Computed values

- α-cristobalite SiO2(101) with a single-silanol surface concentration of 4.9 × 10¹⁴ cm⁻², reaction O-H* + SiCl4 + MeNH2 → O-SiCl3* + MeNH2·HCl (first ligand exchange), simulation cell of area 1.63 nm²: RPBE//r2SCAN+rVV10 (remark: r2SCAN+rVV10 missed its lab check on barriers) activation energy Ea measured from the adsorbed state 0.62 eV, energy of the activated complex with the isolated reactants taken as zero 0.48 eV, ΔE‡_rev (adsorbed products → TS) 1.49 eV, overall barrier for reaction and desorption, taken as the largest uphill energy difference from any earlier to any later state 0.62 eV
- pre-reactive complex of the abstraction RhCl(CO)2 + GeH3 → Rh(CO)2 + GeH3Cl in the gas phase, multiplicity = 2: ωB97M-V//ωB97X-D3(BJ) (remark: not checked against measurements) ΔH(298 K) relative to separated reactants -146.2 kJ/mol
- hydroxylated monoclinic HfO2(-111), with 2.3 terminal OH and 2.3 bridging OH per nm², reaction O-H* + ZrCp(NMe2)3 → O-Zr(C5H5)(NMe2)2* + HNMe2 (first ligand exchange), 1.31 nm² cell: rev-vdW-DF2//r2SCAN+rVV10 (remark: r2SCAN+rVV10 missed its lab check on barriers; no saddle was found; the barrier from the intact adsorbed state is unknown; the path ends above the lowest product, and the step's own rise may be far lower) energetic span of the reaction path, desorption included (largest rise from any state to a later one) 0.75 eV
- the reaction (CH3)2NNH2* → N(CH3)2* + NH2* on Ir(111) precovered with 2.9 PF3 per nm², 1.03 nm² cell: r2SCAN+rVV10//rev-vdW-DF2 (remark: the same calculation in rev-vdW-DF2 missed its lab check on clean surfaces' barriers; any barrier to entering the layer is left out) ETS − E(gas-phase reactant) -1.92 eV
- fluorinated monoclinic ZrO2(-111), with 18.0 F per nm², band of the Zr-F stretch of F bonded to two Zr (mixed with the antisymmetric Zr-F stretch of F bonded to three Zr; the lower in wavenumber of 2 such; 3 modes per cell), simulation cell of 1.3 nm²: r2SCAN+rVV10 d_avg of the bonds involved in the stretching mode 2.082 Å, interatomic force constant along the bond axis, from the Cartesian Hessian 8.5 eV/Å²
- silicon dangling bond back-bonded to three carbon atoms near the interface of SiO2 with the (1-100) face of 4H-SiC, 0.2 Å into the 4H-SiC from interface 1, total charge 0, reaction: Si• + HF → Si-F + H: HISS (remark: one path at one site in one model; the released atom ends up bonded, not free; a higher saddle may be missing; not checked against measurements) energy at the top of the minimum-energy path relative to the unreacted neutral dangling bond and isolated HF 0.69 eV
- ordered Hf0.5Zr0.5O2 (Pc), complex formed by a La atom occupying a Hf lattice site and a La atom occupying a Zr lattice site, polar orthorhombic phase, Hf and Zr in alternate (001) planes, charge -1, spin 1/2, about C1 symmetry, nucleus: Hf with 7 O at 1.99 to 2.23 Å, 2.21 Å from the atom with the most spin: hybrid DFT (HSE06) (remark: this charge is never the stable one; the defect's images may have set the spin's place) integrated spin magnetization in the atom's Voronoi volume -0.018 electrons, s-orbital spin population in the atom's PAW sphere -0.001 electrons, l = 1 component of the spin population in the atom's PAW sphere -0.001 electrons, d-projected spin magnetization within the atom's PAW sphere -0.018 electrons
- ordered AlSb0.5As0.5 (P-4m2), La atom occupying an Al lattice site, alloy with ordered site occupancies: r2SCAN+rVV10 nearest-neighbour La–As distance, charge state 0 2.84 Å, distance of the La atom from the lattice site, charge 0 0.99 Å
- tetragonal TiSrO3 (I4/mcm), Os atom occupying a Ti lattice site, charge +2, spin 1, about C1 symmetry, nucleus: Sr with 12 O at 2.66 to 2.88 Å, 3.42 Å from the atom with the most spin, mean of 2 alike: r2SCAN on HSE06 geometries (remark: some of the distortion may be the host's own; the isotropic part lacks core polarization) isotropic HFC of ⁸⁷Sr -0.91 MHz, axial hyperfine constant b(⁸⁷Sr) (with A∥ = a + 2b) -0.11 MHz
- dissociation of adsorbed SiHF2 into adsorbed SiF2 and H on the Si/Ti-terminated Ti5Si3(0001) surface: optB88-vdW//rev-vdW-DF2 (remark: not checked against measurements; the program warned about an electronic state) reaction energy at infinite separation of the adsorbed species -0.79 eV
- reaction Ru(PhEt)(chd)* → Ru(cyclo[C(CH2CH2)CHCHCHCHCH])(chd)* + H* on Ru(10-15) precovered with 1.2 PhEt per nm², 1.69 nm² cell, PhEt: ethylbenzene, chd: 1,3-cyclohexadiene: rev-vdW-DF2 C–H distance in the transition state, breaking bond 1.53 Å, absolute value of the transition-state imaginary frequency, frozen slab 951 cm^-1, net charge on the adsorbate at the saddle point (Bader partitioning) -1.03 e, zero-point vibrational energy correction to the forward reaction barrier -0.15 eV
- diamond cubic Si, complex formed by a substitutional Au dopant and interstitial vanadium, charge 0, spin 1, about C3v symmetry, nucleus: Au with 4 Si at 2.34 to 2.44 Å and 1 V at 2.58 Å, part of the defect, 2.58 Å from the atom with the most spin: DD-PBE0 on HSE06 geometries integrated spin magnetization in the atom's Voronoi volume -0.094 electrons
- wurtzite ZnO (P6_3mc), complex formed by a N atom occupying an O lattice site and an O monovacancy, charge +1, Cs symmetry, local vibrational mode: the highest of 3 found about its light atoms: DFT (r2SCAN) proportion of the vibrational mode's kinetic energy localised on the nitrogen of the defect 0.88, kinetic energy fraction of the mode localized on a Zn neighbor at 1.87 Å from the defect N 0.05, kinetic energy fraction of the mode localized on a Zn neighbor at 1.90 Å from the defect N 0.03, vibration angle of the defect's N atom with respect to the c-axis 43 degrees
- wurtzite Al0.67Sc0.33N(0001) thin-film capacitor with its top and bottom Pt(111) electrodes shorted together, 8 cation planes thick, ordered alloy with zigzag chains of the rarer cation, fcc Pt strained to fit the film, abrupt single-domain model, polarized from bottom to top, with one N vacancy in the layer of cation plane 6 from the bottom, one per 55 Å², neutral cell, planes counted from the interface that the polarization points away from: r2SCAN+rVV10 (remark: not checked against measurements) out-of-plane polar offset Δz(cation–anion) at cation plane 7 0.58 Å, out-of-plane polar offset Δz(cation–anion) at cation plane 8 0.63 Å
- SiMe4 adsorbed on bare rutile SnO2(110), not dissociated, surface concentration 0.78E14 cm-2: HSE06-D3//r2SCAN+rVV10 (remark: not checked against measurements; depends on the slab's thickness) binding energy to the surface (negative if bound) -1.25 eV
- V2N (P-31m), Ta impurity, chemical-potential range limited by precipitation of the pure elements or by vacancies forming spontaneously, without other compounds as competing phases: optB86b-vdW on r2SCAN geometries (remark: the same calculation in r2SCAN missed its lab check) equilibrium activation energy for diffusion by the V vacancy mechanism, relative to its most stable site (V-rich limit) 5.42 eV, activation energy for V-vacancy-mediated diffusion at equilibrium under N-rich conditions, referenced to the most stable site 3.78 eV
- amorphous InGaZnO4 slab bearing 6.9 OH per square nanometer of surface, band of the O-H stretch of hydrogen-bonded OH bonded to In and Zn (one mode per cell) at the reacting site before the step O-H* + O-SiH2(NHtBu)* → (O)2SiH2* + tBuNH2 (earlier: SiH2(NHtBu)2 binds at O-H and loses NHtBu as tBuNH2), simulation cell of 1.2 nm²: r2SCAN+rVV10 (remark: not checked against measurements; one small patch, and a learned potential made the glass) integrated IR absorption intensity per cell, polarised along the surface normal 5.4 km/mol
- elementary step SiHCl3* → SiCl3* + H* on the Si termination of TaSi2(10-12) at 15.7 nm⁻² F precoverage, A = 1.53 nm²: RPBE//rev-vdW-DF2 (remark: the layer has a lower arrangement that the search missed; the surface itself rearranges; counts from the reactant's rearranged layer; the top may be too high, as its layer is in a higher form than the reactant's; the search may have missed a lower arrangement of the layer; may include a further rebuilding of the surface) ETS − E(gas-phase reactant) 2.65 eV
- 4H-polytype SiC(0001) with every topmost Si atom bearing one OH, ordered monolayer of the silanetriol C11H26O4Si (O-H* + R-Si(OH)3 → O-Si(OH)2R* + H2O, R = 11-hydroxyundecyl): optB88-vdW on rev-vdW-DF2 geometries (remark: this kind of calculation missed its lab check; on the hexagonally stacked one of this polytype's two terraces; the silanes aren't cross-linked) most stable coverage by energy per molecule (among 3.49, 4.07 and 4.88) 4.07 molecules/nm²
- the reaction dmap* → CH3N(CH3)CH2C(CH3)O* + H* on Al/Ni-terminated NiAl(110) precovered with 6.4 O per nm², 0.94 nm² cell, dmap: 1-dimethylamino-2-propoxide: r2SCAN+rVV10//rev-vdW-DF2 (remark: the same calculation in rev-vdW-DF2 missed its lab check on clean surfaces' barriers; the barrier may be too high, as the path starts above the reactants' lowest state; the surface itself rearranges; the search may have missed a lower arrangement of the layer) forward activation barrier from the adsorbed reactant 1.60 eV, change in transition-state energy from the clean surface, with both energies relative to the gas -0.34 eV
- reaction Ni(Cp)* → Ni(cyclo[CCHCHCHCH])* + H* on Ni(111): harmonic transition-state theory on RPBE//rev-vdW-DF2 (remark: an adsorbate's ring lies on the surface, and has nearly left its metal; the barrier may be too low, as DFT didn't follow the whole path) common logarithm of the rate constant of the back reaction in s⁻¹ per site, at 300 °C and unit coverages 8.4
- alpha-Al2O3 (R-3c), complex formed by a F atom occupying an O lattice site and interstitial H, net magnetization 0 μB (q = +2), 1 μB (q = +1), metastable geometry for q = +2: DD-r2SCAN (remark: one charge is never the lowest (negative U); the pair isn't bound at some charges; such values missed their lab check) vertical electron photoionization energy of the defect in charge state +1 8.31 eV, Eem^vert (h⁺ capture, initial q = +1) 1.84 eV
- hexagonal GaN, complex formed by a S atom occupying a N lattice site and a Ga monovacancy, net magnetization 3 μB (q = +1), 2 μB (q = 0), metastable geometry for q = 0: HISS (remark: the spin is unsure; such values missed their lab check) PL FWHM (0 K, electron capture, initial charge +1) 0.44 eV, photoluminescence linewidth at 0 K for recombination of a valence-band hole with the defect in charge state 0 0.43 eV
- hafnon (HfSiO4), complex formed by a B atom occupying a Si lattice site and antisite Si on the Hf sublattice, charge 0, spin 1/2, about C1 symmetry, nucleus: O with 1 Si at 1.68 Å and 1 Hf at 2.49 Å, with the most spin: r2SCAN on HSE06 geometries (remark: a lower, rearranged state exists; in a test radical the isotropic part was over 25% off the all-electron value) ¹⁷O isotropic hyperfine coupling constant -101 MHz, axial component of the ¹⁷O hyperfine tensor, (A∥ − A_iso)/2 -110 MHz